Simulation summary

Within HSE, a neutral hydrogen interstitial in tetragonal USiS (P4/nmm, #129) (supercell of 24 atoms) is found to have a mean density of states in a window of roughly ±0.4 eV centred on EF of 0.286 states/eV per atom, a near-EF spin polarization of 25.76 %, a total spin moment per cell of 16.52 μ_B and a highest spin moment of any atom of 1.833 μ_B.
Within PBEsol+DMFT, tetragonal Sr2LaMn2O7 (I4mm, #107) is found to have a largest screened d-shell local moment in the paramagnetic phase of 3.502 μ_B and a largest unscreened (instantaneous) d-shell local moment of 3.675 μ_B.
A neutral oxygen interstitial in trigonal B6PAs3Sb2 (P3m1, #156) (vs. pure elements, 48 atoms/cell) was studied in r2SCAN+D4 (remark: doubtful: it includes the strain energy of another functional's geometry), where its defect formation enthalpy ΔHf equals -2.06 eV.
A (111) slab of L12 VRh3 (film thickness 8.7 Å) was studied in r2SCAN+D3(BJ), where its surface energy equals 2.99 J/m2.
Within MS0, Nb2RhAl3 (P63/mmc) (remark: doubtful: it includes the strain energy of another functional's geometry) is found to have an E_form of -0.66 eV/atom.
Within GGA-PBEsol, a (100) slab of monoclinic KEuPdO3 (C2/m, #12) (film thickness 6.3 Å) is found to have a highest spin moment of any atom of 6.226 μ_B.
monoclinic PdAuCu3 (C2/c, #15) was studied in WC, where its mean density of states in a window of roughly ±0.2 eV centred on EF equals 0.303 states/eV per atom.
CrRu5 (P1) was studied in r²SCAN, where its mean density of states in a window of roughly ±0.4 eV centred on EF equals 0.894 states/eV per atom.
The (11-20) surface of Zr2Ti2C3N (R-3m) (6.3 Å film) was studied in r²SCAN, where its average nearest-neighbour interatomic distance equals 2.061 Å, its film thickness (nucleus to nucleus) equals 4.825 Å and its smallest interatomic separation equals 1.960 Å.
A neutral cobalt-site vacancy (8-fold site) in orthorhombic TaCo6Al5 (Cmmm, #65) (supercell of 36 atoms) was studied in GGA-PBEsol, where its average outward breathing displacement of the defect's nearest neighbours equals -0.067 Å and its maximum displacement of a host atom from its unrelaxed position equals 0.099 Å.
Within r2SCAN-L, monoclinic TiSn2S2Te4 (C2/m, #12) is found to have a mean density of states in a window of roughly ±0.4 eV centred on EF of 0.372 states/eV per atom.
The (10-10) surface of Mg2ScPd2 (P-3m1) (11.7 Å film) was studied in TM, where its electron work function equals 3.89 eV.
Within GGA-PBEsol, cubic ZrAu2Ga (Fm-3m, #225) (remark: doubtful) is found to have a mean density of states in a window of roughly ±0.2 eV centred on EF of 0.366 states/eV per atom.
Within GGA-PBEsol, zinc replacing silver in orthorhombic Ag2SeO4 (silver(I) selenate) (Fddd, #70) (1-in-8 replacement) (remark: doubtful: it relaxed to a cell whose proportions differ from the given one's by over 8%) is found to have a ΔE_sub of -1.19 eV.
Bromine replacing sulfur (3-fold site) in cubic Ta4AlS8 (F-43m, #216) (3.12% Br-doped) was studied in HSE12s (remark: doubtful: the cells may differ in a second way, such as a distortion that only some of them made, so their differences needn't come from the stated change), where its mean density of states in a window of roughly ±0.4 eV centred on EF equals 0.176 states/eV per atom.
Within r²SCAN, a (0001) slab of hexagonal Fe3Si (triiron silicide) (P63/mmc, #194) (film thickness 4.1 Å) (remark: doubtful) is found to have an orbital moment m_orb of the most strongly magnetic element of 0.055 μ_B.
A (100) slab of tetragonal Fe2ZrSi2 (I4/mmm, #139) (film thickness 3.8 Å) was studied in optB88-vdW, where its mean density of states in a window of roughly ±0.2 eV centred on EF equals 0.871 states/eV per atom, its near-EF spin polarization equals -19.39 % and its highest spin moment of any atom equals 1.466 μ_B.
A neutral sulfur-site vacancy in tetragonal USAs (P4/nmm, #129) (supercell of 24 atoms) was studied in rVV10, where its mean density of states in a window of roughly ±0.4 eV centred on EF equals 1.554 states/eV per atom, its near-EF spin polarization equals 67.55 %, its total spin moment per cell equals 19.13 μ_B and its highest spin moment of any atom equals 2.026 μ_B.
Within r2SCAN+D3(BJ)-ATM+SOC, monoclinic La3NPBi (P21/m, #11) (remark: doubtful: it includes the strain energy of another functional's geometry) is found to have an E_form of -1.51 eV/atom.
Within mBEEF, HfRuCo4 (F-43m) is found to have a calculated band gap of 0.00 eV.
Within rVV10, a sheet of MnSeF (P3m1) (4 layers) is found to have a magnetic moment per atom of 1.33 μB/atom.
Within r²SCAN, a (101) slab of tetragonal AuAg2S2 (I4/mmm, #139) (film thickness 10.8 Å) is found to have a surface energy of 0.40 J/m2.
Within r²SCAN, a (11-20) film of PdNi (about 8 Å thick, with Ru for the outermost Pd) is found to have a magnetic moment per atom of 0.97 μB/atom.
A neutral oxygen-site vacancy in rhombohedral Li3MoO3F3 (R3, #146) (supercell of 40 atoms) was studied in HSE, where its calculated largest gap near EF equals 3.677 eV and its calculated highest occupied to lowest unoccupied eigenvalue gap equals 1.752 eV.